Compound  System  Method  Outward z-displacement of Re at time 15.95 fs [Å]  Outward z-displacement of Re at time 33.37 fs [Å]  Outward z-displacement of Re at time 49.44 fs [Å]  Outward z-displacement of Re at time 71.63 fs [Å]  Outward z-displacement of Re at time 98.39 fs [Å]  Outward z-displacement of Re at time 125.72 fs [Å]
bare Re(0001)  recoil ejection of Re from the surface, kick along the outward normal to the Re atom, which has 9 Re-Re bonds to the surface and is outermost, 0.79 nm² cell at 0 K, one trajectory after a recoil of 11.34 eV  r²SCAN molecular dynamics  0.54  1.07  1.52  2.05  2.58  3.02